Simulation summary

r2SCAN+U gives LiCrF4 (P21/c) an energy separation to the next valence band of the same spin of 0.10 eV.
r2SCAN+U predicts that clinopyroxene MnGeO3 has an energy separation to the next valence band of the same spin of 0.07 eV.
r2SCAN predicts that NaYb2F7 (Cmm2) has an energy separation to the next valence band of the same spin of 0.01 eV.
r2SCAN predicts that EuYCuSeS2 (Cmcm) has an energy separation to the next valence band of the same spin of 0.00 eV and a depth of the opposite-spin valence-band top below the VBM of 1.22 eV.
r2SCAN gives EuCO2Cl (C2/m) an energy separation to the next valence band of the same spin of 0.00 eV.
r2SCAN predicts that Ra2La2Cu2Ti2O11 (P4/mmm) has an energy separation to the next valence band of the same spin of 0.00 eV.
r2SCAN predicts that Th3PuN6 (P-1) has an energy separation to the next valence band of the same spin of 0.01 eV.
r2SCAN gives PdRhF6 (P21/c) an energy separation to the next valence band of the same spin of 0.04 eV.
r2SCAN+rVV10 predicts that Rb2ReBr4F2 (C2/m) has an energy separation to the next valence band of the same spin of 0.03 eV.
r2SCAN+U gives CsRbUCl6 (P-31c) an energy separation to the next valence band of the same spin of 0.00 eV and a depth of the opposite-spin valence-band top below the VBM of 1.41 eV.
r2SCAN gives AcPuO5 (Immm) an energy separation to the next valence band of the same spin of 0.13 eV.
r2SCAN+U gives rutile NiF2 an energy separation to the next valence band of the same spin of 0.07 eV.
r2SCAN+U predicts that Rb2TlCo2F7 (Imm2) has an energy separation to the next valence band of the same spin of 0.00 eV.
r2SCAN predicts that LaCmO2Cl2 (P4mm) has an energy separation to the next valence band of the same spin of 0.01 eV.
r2SCAN+rVV10 gives YPuCl6 (C2) an energy separation to the next valence band of the same spin of 0.04 eV and a depth of the opposite-spin valence-band top below the VBM of 2.32 eV.
r2SCAN gives Ba4Cu2Sc2O9 (Fmmm) an energy separation to the next valence band of the same spin of 0.00 eV.
r2SCAN+rVV10 gives Na2SrPuBr8 (P2/m) an energy separation to the next valence band of the same spin of 0.00 eV.
r2SCAN predicts that MgCdNp2O8 (Cmmm) has an energy separation to the next valence band of the same spin of 0.00 eV.
r2SCAN+U+rVV10 predicts that MnGa2I2Br6 (C2/m) has an energy separation to the next valence band of the same spin of 0.00 eV.
r2SCAN+rVV10 predicts that OsOCl3 (P42/mnm) has an energy separation to the next valence band of the same spin of 0.00 eV.
r2SCAN predicts that Sr2ScRuO6 (C2/m) has an energy separation to the next valence band of the same spin of 0.27 eV.
r2SCAN+rVV10 predicts that C12H24MnN10O10 (P-1) has an energy separation to the next valence band of the same spin of 0.27 eV and a depth of the opposite-spin valence-band top below the VBM of 1.70 eV.
r2SCAN+rVV10 gives K3Ce3ZrS8 (R-3m) an energy separation to the next valence band of the same spin of 0.00 eV and a depth of the opposite-spin valence-band top below the VBM of 0.03 eV.
r2SCAN+rVV10 gives Tl2LaNpSe4 (P2/m) an energy separation to the next valence band of the same spin of 0.25 eV.